Simulation summary

Task: estimate the HSE06 with spin–orbit coupling result for electrons as charge carriers in Ba(H2PO2)2 (Ccce).
Answer: max. power factor/τ (T = 300 K) 3.7 ×10¹⁰ W/(m K² s), max. power factor/τ (T = 600 K) 10 ×10¹⁰ W/(m K² s) and max. power factor/τ (T = 900 K) 19 ×10¹⁰ W/(m K² s)

Q: What does r²SCAN with spin–orbit coupling give for p-type transport in Ca3AsBr3 (Pm-3m)?
A: The max. power factor/τ (T = 300 K) is 5.1 ×10¹⁰ W/(m K² s), the max. power factor/τ (T = 600 K) is 17 ×10¹⁰ W/(m K² s) and the max. power factor/τ (T = 900 K) is 34 ×10¹⁰ W/(m K² s).

Task: estimate the r²SCAN with spin–orbit coupling result for p-type transport in CaAlTaO5 (C2/c).
Answer: max. power factor/τ (T = 300 K) 12 ×10¹⁰ W/(m K² s), max. power factor/τ (T = 600 K) 22 ×10¹⁰ W/(m K² s) and max. power factor/τ (T = 900 K) 27 ×10¹⁰ W/(m K² s)

Q: What does HSE06 with spin–orbit coupling give for electrons as charge carriers in Sr3SiO5 (P4/ncc)?
A: The max. power factor/τ (T = 300 K) is 2.6 ×10¹⁰ W/(m K² s), the max. power factor/τ (T = 600 K) is 8.1 ×10¹⁰ W/(m K² s) and the max. power factor/τ (T = 900 K) is 15 ×10¹⁰ W/(m K² s).